Formula, Space group, Functional, Result
Sc4S3, Cmmm, r2SCAN with the coupling to phonons, Sommerfeld constant from r2SCAN with any spin-orbit coupling correction included 11.28 mJ/(mol K²)
In₂TeS₂, Cc, DFT-HSE06, computed direct gap E_g^dir 1.00 eV